First-principles data

Crystal	Space group	Method	Volume [Å³ per atom]
SnGeSi2O8	Cmm2	DFT-PBE	9.6